Relaxed structures from a DFT study of an ordered monolayer of the thiol C4H10S (R-SH → RS* + H*, R = butyl, H* on a surface anion) on bare tetragonal SrTiO3(001), SrO-ended

They can include metastable forms, forms that only their symmetry keeps from distorting, and reference structures, such as a clean host or a free molecule. Many lattices were held, and may come from another functional. Learned potentials proposed many of the starting structures, and made any amorphous part.

A slab (12 C, 30 H, 28 O, 3 S, 12 Sr and 8 Ti atoms), relaxed in rev-vdW-DF2 with the first 20 atoms held:
93
Lattice="5.5023 0 0 0 11.0046 0 0 0 36" pbc="T T F"
O 5.495 0.001 1
O 2.754 2.752 1
O 5.495 5.503 1
O 2.754 8.255 1
Sr 2.751 0.003 1.193
Sr 5.499 2.754 1.193
Sr 2.751 5.505 1.193
Sr 5.499 8.256 1.193
Ti 5.501 0.002 2.918
O 1.31 1.441 2.95
Ti 2.749 2.753 2.918
Ti 5.501 5.505 2.918
O 1.31 6.943 2.95
Ti 2.749 8.256 2.918
O 4.061 1.313 2.957
O 4.188 4.064 2.957
O 1.437 4.192 2.951
O 4.061 6.816 2.957
O 4.188 9.567 2.957
O 1.437 9.694 2.951
O 5.461 5.451 4.923
O 2.769 8.314 4.925
O 5.469 0 4.964
O 2.784 2.769 4.97
Sr 5.502 2.808 4.966
Sr 2.768 5.548 4.978
Sr 0.001 8.193 4.978
Sr 2.747 10.942 4.972
O 1.492 6.765 6.82
Ti 5.488 11.002 6.848
O 1.478 1.266 6.892
Ti 2.741 2.763 6.859
O 1.254 3.99 6.924
O 4.239 6.997 6.896
O 4.228 1.493 6.978
Ti 0.002 5.523 7.014
Ti 2.728 8.229 6.999
O 1.244 9.54 6.954
O 4.03 9.774 7.022
O 3.976 4.22 7.073
Sr 0.025 2.773 8.822
O 0.093 5.599 8.847
O 2.711 8.18 8.85
Sr 2.689 10.984 8.825
Sr 5.443 8.214 8.92
O 0.178 0.177 9.003
O 2.541 2.553 9.015
Sr 2.73 5.59 8.961
H 3.02 2.983 9.795
H 5.179 10.781 9.78
S 4.204 4.02 11.182
S 4.079 9.861 11.264
S 1.497 7.207 11.389
H 2.321 8.226 11.775
H 5.264 0.848 12.051
H 0.799 10.407 12.082
C 5.287 10.779 12.316
H 3.212 2.128 12.385
C 3.277 3.218 12.557
H 2.244 3.61 12.561
H 0.045 5.921 12.682
C 0.639 6.812 12.949
H 5.436 7.632 13.164
H 2.32 5.78 13.816
H 2.857 8.27 13.806
C 5.021 10.611 13.808
H 4.982 3.094 13.874
C 3.958 3.51 13.893
H 4.084 4.604 13.994
H 4.022 0.013 14.054
C 1.581 6.542 14.118
H 4.979 9.533 14.052
H 0.618 1.362 14.431
H 1.583 10.891 14.37
C 2.3 7.791 14.632
C 0.592 0.282 14.663
H 0.988 6.098 14.943
H 3.111 1.88 15.044
H 1.544 8.527 14.96
C 3.2 2.979 15.111
H 2.165 3.37 15.096
H 4.065 6.811 15.459
C 3.263 7.496 15.781
C 0.377 0.079 16.163
H 3.739 8.417 16.154
C 3.877 3.366 16.427
H 0.422 10.013 16.428
H 4.893 0.456 16.479
H 4.915 2.995 16.463
H 3.913 4.462 16.541
H 2.74 7.021 16.628
H 1.144 0.601 16.758
H 3.343 2.955 17.299

A slab (12 C, 30 H, 28 O, 3 S, 12 Sr and 8 Ti atoms), relaxed in rev-vdW-DF2 with the first 20 atoms held:
93
Lattice="5.5023 0 0 0 11.0046 0 0 0 36" pbc="T T F"
O 5.495 0.001 1
O 2.754 2.752 1
O 5.495 5.503 1
O 2.754 8.255 1
Sr 2.751 0.003 1.193
Sr 5.499 2.754 1.193
Sr 2.751 5.505 1.193
Sr 5.499 8.256 1.193
Ti 5.501 0.002 2.918
O 1.31 1.441 2.95
Ti 2.749 2.753 2.918
Ti 5.501 5.505 2.918
O 1.31 6.943 2.95
Ti 2.749 8.256 2.918
O 4.061 1.313 2.957
O 4.188 4.064 2.957
O 1.437 4.192 2.951
O 4.061 6.816 2.957
O 4.188 9.567 2.957
O 1.437 9.694 2.951
O 2.765 2.705 4.919
O 5.497 5.53 4.908
Sr 2.754 0.053 4.973
Sr 5.486 2.805 4.968
Sr 2.748 5.458 4.973
Sr 0.012 8.215 4.969
O 2.738 8.316 4.97
O 5.493 10.96 4.995
O 1.259 4.016 6.824
Ti 5.493 0.023 6.897
O 1.516 1.196 6.929
O 4.018 4.24 6.897
O 1.517 6.769 6.905
O 4.248 7.024 6.885
Ti 2.753 8.284 6.865
O 4.301 1.511 6.992
Ti 2.737 2.765 6.982
Ti 0.009 5.527 6.96
O 3.956 9.786 7.007
O 1.225 9.457 7.051
O 2.626 2.807 8.828
Sr 0.007 2.903 8.841
O 0.027 5.492 8.841
Sr 2.764 5.469 8.8
Sr 5.485 8.194 8.871
Sr 2.701 0.128 8.992
O 2.955 8.018 9.003
O 0.046 10.911 8.99
H 2.492 8.452 9.797
H 5.287 0.338 9.857
S 4.223 1.686 11.226
S 1.413 9.442 11.224
H 3.366 3.65 11.658
S 2.891 4.964 11.815
H 5.299 5.192 11.892
H 4.473 6.759 11.984
H 3.621 8.996 12.142
C 4.465 5.727 12.375
C 2.589 8.894 12.526
H 5.361 0.193 12.749
H 1.521 1.948 12.65
H 2.414 7.828 12.747
C 4.991 1.229 12.825
H 0.338 3.212 13.007
C 0.615 2.169 13.247
H 2.532 10.797 13.517
H 4.183 1.249 13.576
C 2.44 9.732 13.792
C 4.602 5.741 13.895
H 1.235 6.057 13.91
H 0.281 7.545 13.92
H 1.418 9.604 14.199
H 4.65 4.703 14.273
H 3.693 6.188 14.337
C 0.334 6.526 14.345
H 4.487 9.493 14.436
H 3.013 2.68 14.637
C 0.921 2.071 14.746
H 1.891 4.016 14.933
C 3.473 9.376 14.862
H 1.128 1.02 15.014
H 3.37 8.307 15.124
C 2.09 2.959 15.171
H 0.014 2.356 15.314
H 3.499 0.292 15.898
C 0.467 6.602 15.865
C 3.348 10.229 16.125
H 1.364 7.169 16.162
H 2.289 2.883 16.253
H 0.544 5.595 16.307
H 5.094 7.098 16.317
H 2.347 10.123 16.577
H 4.093 9.939 16.883

A slab (12 C, 30 H, 28 O, 3 S, 12 Sr and 8 Ti atoms), relaxed in rev-vdW-DF2 with the first 20 atoms held:
93
Lattice="5.5023 0 0 0 11.0046 0 0 0 36" pbc="T T F"
O 5.495 0.001 1
O 2.754 2.752 1
O 5.495 5.503 1
O 2.754 8.255 1
Sr 2.751 0.003 1.193
Sr 5.499 2.754 1.193
Sr 2.751 5.505 1.193
Sr 5.499 8.256 1.193
Ti 5.501 0.002 2.918
O 1.31 1.441 2.95
Ti 2.749 2.753 2.918
Ti 5.501 5.505 2.918
O 1.31 6.943 2.95
Ti 2.749 8.256 2.918
O 4.061 1.313 2.957
O 4.188 4.064 2.957
O 1.437 4.192 2.951
O 4.061 6.816 2.957
O 4.188 9.567 2.957
O 1.437 9.694 2.951
O 5.489 0.002 4.919
O 2.776 8.263 4.943
Sr 0 2.697 4.984
O 2.75 2.796 4.976
Sr 2.756 5.483 4.969
O 5.475 5.474 4.957
Sr 5.498 8.302 4.976
Sr 2.753 11.001 4.994
O 1.495 6.757 6.835
Ti 2.742 8.251 6.85
O 1.54 1.254 6.939
O 4.267 1.545 6.913
Ti 2.735 2.711 6.912
Ti 5.494 5.48 6.868
O 1.254 9.498 6.9
Ti 5.494 0.005 7.029
O 1.235 3.998 6.978
O 4.001 4.292 7.01
O 4.242 7.011 6.952
O 3.978 9.731 6.975
O 5.48 0.015 8.837
Sr 2.699 5.513 8.83
Sr 0.028 8.272 8.832
O 0.2 5.707 8.932
Sr 5.416 2.697 9.031
O 2.825 2.815 8.957
O 2.538 8.114 8.951
Sr 2.754 10.933 9.048
H 5.182 5.326 9.74
H 2.444 2.45 9.85
H 3.071 8.426 9.781
S 1.416 1.38 11.225
S 4.2 4.532 11.204
S 4.139 9.262 11.214
H 0.999 4.959 11.866
H 5.476 6.4 12.129
H 1.938 8.687 12.07
C 0.015 5.301 12.24
H 3.102 7.355 12.343
C 2.968 8.451 12.391
H 3.323 1.377 12.703
C 2.324 1.845 12.752
H 2.477 2.936 12.765
C 5.378 4.913 13.708
H 5.297 3.815 13.786
C 3.185 8.957 13.817
H 5.34 8.964 13.778
H 3.085 10.056 13.822
H 1.372 0.3 13.93
C 1.585 1.382 14.004
H 0.598 1.878 14.059
H 4.427 5.319 14.103
H 1.975 4.899 14.22
H 1.216 6.487 14.36
H 4.625 7.468 14.402
C 4.532 8.568 14.42
H 2.37 8.56 14.455
C 1.052 5.41 14.553
H 3.387 1.199 15.184
C 2.391 1.671 15.273
H 2.578 2.758 15.35
C 4.706 9.074 15.85
H 4.648 10.175 15.89
C 0.835 5.184 16.048
H 0.652 4.119 16.265
H 0.177 8.776 16.272
H 5.461 5.751 16.407
H 1.577 0.074 16.513
C 1.7 1.169 16.541
H 3.917 8.676 16.513
H 0.694 1.61 16.646
H 1.708 5.502 16.641
H 2.275 1.421 17.445

A slab (12 C, 30 H, 28 O, 3 S, 12 Sr and 8 Ti atoms), relaxed in rev-vdW-DF2 with the first 20 atoms held:
93
Lattice="5.5023 0 0 0 11.0046 0 0 0 36" pbc="T T F"
O 5.495 0.001 1
O 2.754 2.752 1
O 5.495 5.503 1
O 2.754 8.255 1
Sr 2.751 0.003 1.193
Sr 5.499 2.754 1.193
Sr 2.751 5.505 1.193
Sr 5.499 8.256 1.193
Ti 5.501 0.002 2.918
O 1.31 1.441 2.95
Ti 2.749 2.753 2.918
Ti 5.501 5.505 2.918
O 1.31 6.943 2.95
Ti 2.749 8.256 2.918
O 4.061 1.313 2.957
O 4.188 4.064 2.957
O 1.437 4.192 2.951
O 4.061 6.816 2.957
O 4.188 9.567 2.957
O 1.437 9.694 2.951
Sr 2.752 5.503 4.95
O 5.469 5.509 4.893
O 2.816 8.291 4.939
O 5.471 0.056 5.004
O 2.792 2.664 4.978
Sr 5.461 2.774 4.99
Sr 5.484 8.238 4.99
Sr 2.73 10.997 5.003
O 1.256 3.959 6.814
O 1.546 6.764 6.755
Ti 5.476 0.004 6.937
Ti 2.703 2.784 6.883
O 3.988 4.263 6.919
Ti 5.489 5.576 6.922
Ti 2.7 8.274 6.871
O 1.258 9.521 6.85
O 4.267 7.054 7.001
O 3.967 9.777 6.99
O 1.515 1.251 7.061
O 4.277 1.503 7.105
O 0.243 5.489 8.711
Sr 2.772 0.032 8.924
Sr 5.396 3.05 8.914
Sr 2.743 5.553 8.928
O 2.483 8.107 8.941
O 2.842 2.976 9.011
O 0.056 10.686 8.988
Sr 5.441 8.062 9.216
H 0.107 0.198 9.845
H 2.932 8.537 9.767
H 2.42 2.64 9.866
S 1.137 1.546 11.088
S 4.785 5.731 11.155
S 3.734 9.53 11.269
H 1.329 9.337 11.638
H 2.179 7.81 12.04
C 2.227 8.912 12.13
H 0.585 3.273 12.677
C 0.8 2.196 12.773
H 4.221 1.62 12.869
H 2.247 5.487 12.915
C 4.34 6.066 12.899
H 4.141 7.146 12.996
H 3.37 4.176 13.306
H 5.335 0.374 13.419
H 1.731 2.082 13.352
C 5.15 1.462 13.451
C 3.18 5.255 13.467
H 5.245 5.861 13.497
C 2.201 9.33 13.596
H 2.221 10.434 13.648
H 0.061 9.152 13.836
H 3.127 8.98 14.094
H 0.952 7.688 14.243
C 0.977 8.789 14.337
C 4.953 1.916 14.901
H 4.742 3.001 14.924
C 2.994 5.536 14.963
H 2.869 1.294 15.098
H 0.905 4.924 15.108
H 2.807 6.616 15.106
H 0.397 1.78 15.457
H 2.065 3.645 15.522
H 3.945 5.324 15.488
H 4.04 0.075 15.635
C 3.834 1.157 15.613
C 1.869 4.726 15.604
C 0.965 9.18 15.814
H 0.977 10.275 15.938
H 0.07 8.792 16.328
H 1.851 8.779 16.335
H 3.71 1.501 16.653
H 1.751 4.967 16.673

A slab (4 C, 10 H, 14 O, 1 S, 6 Sr and 4 Ti atoms), relaxed in rev-vdW-DF2 with the first 10 atoms held:
39
Lattice="5.5023 0 0 0 5.5023 0 0 0 36" pbc="T T F"
O 5.495 0.001 1
O 2.754 2.752 1
Sr 2.751 0.003 1.193
Sr 5.499 2.754 1.193
Ti 5.501 0.002 2.918
O 1.31 1.441 2.95
Ti 2.749 2.753 2.918
O 4.061 1.313 2.957
O 4.188 4.064 2.957
O 1.437 4.192 2.951
O 2.713 2.703 4.934
Sr 2.741 0.005 4.971
O 0.052 0.055 4.955
Sr 5.495 2.749 4.97
O 4.069 4.211 6.811
Ti 5.491 5.486 6.845
O 1.285 4.057 6.927
O 4.21 1.432 6.955
Ti 2.749 2.749 7.015
O 1.426 1.28 7.088
Sr 5.48 2.755 8.843
O 2.869 2.897 8.843
Sr 2.782 5.468 8.866
O 5.3 5.268 9.005
H 0.257 0.267 9.759
S 1.364 1.348 11.114
H 2.497 3.727 11.537
H 0.256 4.793 11.796
H 3.598 5.097 11.861
C 0.765 0.108 12.333
C 2.975 4.319 12.34
H 4.651 2.92 12.573
H 0.014 0.592 12.979
C 3.844 3.378 13.171
C 1.888 5.004 13.17
H 3.227 2.56 13.577
H 2.341 0.276 13.816
H 1.431 4.254 13.845
H 4.31 3.908 14.019

A slab (4 C, 10 H, 14 O, 1 S, 6 Sr and 4 Ti atoms), relaxed in rev-vdW-DF2 with the first 10 atoms held:
39
Lattice="5.5023 0 0 0 5.5023 0 0 0 36" pbc="T T F"
O 5.495 0.001 1
O 2.754 2.752 1
Sr 2.751 0.003 1.193
Sr 5.499 2.754 1.193
Ti 5.501 0.002 2.918
O 1.31 1.441 2.95
Ti 2.749 2.753 2.918
O 4.061 1.313 2.957
O 4.188 4.064 2.957
O 1.437 4.192 2.951
O 5.476 0.043 4.934
Sr 2.741 0.002 4.97
O 2.796 2.715 4.958
Sr 5.485 2.744 4.971
Ti 2.736 2.772 6.848
O 1.254 3.979 6.833
O 1.526 1.261 6.941
O 3.977 4.263 6.938
Ti 5.501 0.012 7.015
O 4.243 1.538 7.068
O 0.119 5.39 8.844
Sr 2.732 0.002 8.861
Sr 0.021 2.804 8.881
O 2.549 2.962 9.003
H 2.993 2.523 9.802
S 4.118 1.385 11.153
H 1.462 2.71 11.782
H 2.703 3.997 11.862
C 2.261 3.144 12.416
C 3.335 2.089 12.661
H 5.294 4.369 12.764
H 1.002 0.126 12.997
H 2.908 1.244 13.227
H 4.144 2.513 13.279
C 0.568 4.727 13.46
C 1.627 3.656 13.714
H 1.177 2.801 14.253
H 2.42 4.056 14.374
H 0.067 5.039 14.392

A slab (4 C, 10 H, 14 O, 1 S, 6 Sr and 4 Ti atoms), relaxed in rev-vdW-DF2 with the first 10 atoms held:
39
Lattice="5.5023 0 0 0 5.5023 0 0 0 36" pbc="T T F"
O 5.495 0.001 1
O 2.754 2.752 1
Sr 2.751 0.003 1.193
Sr 5.499 2.754 1.193
Ti 5.501 0.002 2.918
O 1.31 1.441 2.95
Ti 2.749 2.753 2.918
O 4.061 1.313 2.957
O 4.188 4.064 2.957
O 1.437 4.192 2.951
O 2.793 2.718 4.933
O 5.455 0.053 4.954
Sr 5.495 2.744 4.969
Sr 2.752 5.498 4.972
O 1.284 4.065 6.811
Ti 0.016 5.495 6.844
O 1.449 1.285 6.931
O 4.067 4.217 6.945
Ti 2.752 2.756 7.011
O 4.223 1.431 7.079
Sr 0.033 2.784 8.849
O 2.615 2.873 8.842
Sr 2.75 5.493 8.85
O 0.223 5.298 8.999
H 5.248 0.278 9.757
S 4.172 1.367 11.127
H 0.309 5.219 11.911
H 1.355 2.001 12.212
C 5.258 0.555 12.375
C 0.732 1.544 13.004
H 4.606 0.113 13.147
H 2.237 0.092 13.542
H 0.161 2.367 13.473
H 3.209 2.412 13.881
C 1.658 0.896 14.035
C 2.613 1.912 14.663
H 1.053 0.406 14.821
H 2.055 2.692 15.208
H 3.31 1.436 15.372
